## L12 Pd3Au
r2SCAN+rVV10 results
ΔH_mix from the Fm-3m end members Au and Pd: -63.39 meV atom⁻¹